Simulation summary

Within HSE06 on r2SCAN geometries, a Zn atom (bonded to 3 O; to 4 O without the defect; 3.58 Å from the defect) at an O vacancy holding one H (charge -1; as H on metal; the missing O was bonded to 2 In and 1 Zn; nearest metals In at 1.9 Å, In at 2.0 Å, In at 2.6 Å, Ga at 3.2 Å and Ga at 3.3 Å) in amorphous InGaZnO4 (cooled at 270 K/ps) (remark: such values missed their lab check; a learned potential made the glass; metals trap two of the electrons, and in HSE06 such forms are almost never as stable as charge +1; includes a lasting rearrangement of the glass) is found to have a ⁶⁷Zn quadrupolar coupling constant C_Q of 50.7 MHz.